- rhombohedral RhPdCu2ZnAl3 (No. 160): HSEsol calculated bandgap energy 0.00 eV
- monoclinic In32Sn2Bi30O (No. 6): r2SCAN+rVV10 calculated bandgap energy 0.00 eV
- monoclinic SrCa2GeS4 (No. 8): DD-r2SCANH with spin-orbit coupling calculated bandgap energy 2.21 eV
- monoclinic Ce2Mo3O12 (No. 15): HSE calculated bandgap energy 2.86 eV
- MgCdBe2S4 (Pc): HSE calculated bandgap energy 4.21 eV
- monoclinic ordered Hg0.25Cd0.5Zn0.25O (No. 7): r²SCAN calculated bandgap energy 0.00 eV
- hexagonal ordered Rb0.5Na0.5YO2 (No. 187): r²SCAN calculated bandgap energy 4.54 eV
- orthorhombic ordered Cs0.5Rb0.5BaHfTaO6 (No. 51): HSE calculated bandgap energy 2.93 eV
- FeSi22O44(PO4) (P1): r²SCAN calculated bandgap energy 2.92 eV
- monoclinic NaGdI4 (No. 10): HSE calculated bandgap energy 3.40 eV
- cubic Tb2Ni2O7 (No. 227): HSE (remark: 4f levels left out) calculated bandgap energy 1.75 eV
- triclinic CsWO3F (No. 2): r²SCAN calculated bandgap energy 4.62 eV
- 51R-SiC: HSE calculated bandgap energy 2.93 eV [observed: SiC (2H, P63mc): band gap 3.3 eV]
- TiVN2 (R-3m): GGA-PBEsol calculated bandgap energy 0.00 eV
- Th3HfO8 (Pm-3m): HSE calculated bandgap energy 4.73 eV
- hexagonal NaCa6GdF16 (No. 187): PBE0 calculated bandgap energy 8.89 eV